Computed values

Within DD-RSH-CAM with spin-orbit coupling, HgSSeTl in C2, #5 is found to have a computed minimum direct energy gap less the fundamental gap with the dielectric-dependent range-separated hybrid DD-RSH-CAM of 0.67 eV.

ZnO (zinc monoxide) was studied in DD-RSH-CAM with spin-orbit coupling, where its computed minimum direct energy gap less the fundamental gap with the dielectric-dependent range-separated hybrid DD-RSH-CAM equals 0.00 eV.

RbInSe₂ (rubidium indium selenide) in I4/mcm, #140 was studied in DD-RSH-CAM with spin-orbit coupling, where its computed minimum direct energy gap less the fundamental gap with the dielectric-dependent range-separated hybrid DD-RSH-CAM equals 0.00 eV.

Within DD-RSH-CAM with spin-orbit coupling, CsPZn in P6₃/mmc, #194 is found to have a computed minimum direct energy gap less the fundamental gap with the dielectric-dependent range-separated hybrid DD-RSH-CAM of 0.34 eV.